First-principles data

At the r²SCAN on HSE06 geometries level, a zinc-for-boron substitution in c-BN (charge +1, spin 1, about C3v symmetry, nucleus: B with 4 N at 1.56 to 1.57 Å, 2.8 Å from the atom with the most spin, mean of 3 alike) shows a quadrupole coupling eQVzz/h of ¹¹B of -0.09 MHz and a net spin on the atom (in its Voronoi cell) of -0.002 electrons.